{"formula": "transition state in the aqueous cleavage of the P-O bond of PO(OH)2-OPO(OH)2 (a cluster model of phosphosilicate glass) by water (helped by H3PO4)", "case": "3 further explicit waters, etchant at 1 mol/L, direct path with no adduct; at this point: P-O forms, P-O breaks and 2 H transfers", "xc": "B3LYP-D4/C-PCM", "P–O distance to the leaving group [Å]": 2.297, "imag. freq. (abs. value) [cm^-1]": 187, "length of the partially formed P-O bond [Å]": 2.446, "bond angle between the attacking and departing groups [deg]": 177}
{"formula": "first transition state in the aqueous cleavage of the P-O bond of PH(O)(OCH2CH3)-OCH2CH3 by acid hydrolysis with H3O⁺", "case": "3 further explicit waters, etchant at 1 mol/L, associative path; at this point: P-O forms", "xc": "B3LYP-D4/C-PCM", "P–O distance to the leaving group [Å]": 1.560, "imag. freq. (abs. value) [cm^-1]": 162, "length of the partially formed P-O bond [Å]": 2.388, "bond angle between the attacking and departing groups [deg]": 78}
{"formula": "gaseous P(OMe)2⁻", "case": "singlet, anion of: dimethoxophosphorus", "xc": "ωB97X-D3(BJ)", "centre-to-ligand P–O distance [Å]": 1.720, "∠O–P–O [deg]": 99}
{"formula": "gaseous PO⁻", "case": "triplet, anion of: phosphorus monoxide", "xc": "ωB97X-D3(BJ)", "R_P–O [Å]": 1.537}
{"formula": "second transition state in the aqueous cleavage of the P-O bond of PO(OH)2-OPO(OH)2 (a cluster model of phosphosilicate glass) by F⁻", "case": "3 further explicit waters, etchant at 1 mol/L, associative path; at this point: P-O breaks and 2 H transfers", "xc": "B3LYP-D4/C-PCM", "P–O distance to the leaving group [Å]": 2.115, "imag. freq. (abs. value) [cm^-1]": 138}
{"formula": "gaseous PO2F", "case": "name: fluorodioxophosphorus", "xc": "ωB97X-D3(BJ)", "centre-to-ligand P–O distance [Å]": 1.446, "R_P–F [Å]": 1.541, "fluorine–phosphorus–oxygen angle [deg]": 112, "∠O–P–O [deg]": 135}
{"formula": "transition state in the aqueous cleavage of the P-O bond of [P(O)(OH)2-OP(O)2(OH)]⁻ by water", "case": "3 further explicit waters, in pure water, direct path with no adduct; at this point: P-O forms and P-O breaks", "xc": "B3LYP-D4/C-PCM", "P–O distance to the leaving group [Å]": 2.413, "imag. freq. (abs. value) [cm^-1]": 174, "length of the partially formed P-O bond [Å]": 2.513, "bond angle between the attacking and departing groups [deg]": 176}
{"formula": "the third transition state in the aqueous cleavage of the P-O bond of PO(OH)2-OPO(OH)2 (a cluster model of phosphosilicate glass) by HF with H3O⁺", "case": "3 further explicit waters, etchant at 1 mol/L, its parts already together, associative path; at this point: P-O breaks and H transfer", "xc": "B3LYP-D4/C-PCM", "P–O distance to the leaving group [Å]": 2.147, "imag. freq. (abs. value) [cm^-1]": 147}
{"formula": "second transition state in the aqueous cleavage of the P-O bond of PO(OH)2-OSi(OH)3 (a cluster model of phosphosilicate glass) by HF", "case": "3 further explicit waters, etchant at 1 mol/L, associative path; at this point: P-O breaks and 2 H transfers", "xc": "B3LYP-D4/C-PCM", "P–O distance to the leaving group [Å]": 2.127, "imag. freq. (abs. value) [cm^-1]": 161}
{"formula": "the second transition state in the aqueous cleavage of the P-O bond of [PH(O)2-OCH2CH3]⁻ by OH⁻", "case": "3 further explicit waters, etchant at 1 mol/L, associative path; at this point: P-O breaks and H transfer", "xc": "B3LYP-D4/C-PCM", "remark": "continuum solvation is poor at so high a charge", "P–O distance to the leaving group [Å]": 2.062, "imag. freq. (abs. value) [cm^-1]": 126}